DFT results

1. RbBaCaTeO5F (space group P4/nmm): r2SCAN formation energy -2.48 eV per atom
2. Ti4Au4N3 (space group R-3m): r2SCAN density 11.73 g/cm³, energy above competing phases 31 meV/atom, cohesive energy 5.42 eV/atom, states at Fermi level 0.42 per eV per atom
3. Zr17N18 (space group R-3m): r2SCAN density 7.02 g/cm³, energy above competing phases 62 meV/atom, cohesive energy 7.09 eV/atom, states at Fermi level 0.21 per eV per atom
4. Zr4Fe3RuGe4 (space group P-42m): r2SCAN volume 16.5 Å³ per atom
5. In4Ga3O9(AsO4) (space group R3): r²SCAN+rVV10 shear modulus 39 GPa, Young's modulus 107 GPa
6. Mo3Ge2N2 (space group P-6m2): r2SCAN bulk modulus 235 GPa
7. Pt3In2P2 (0001) surface (space group R-3m): r²SCAN+rVV10 surface energy 1.05 J/m²
8. Ho5Si2B8 (space group P4/mbm): r2SCAN bulk modulus 135 GPa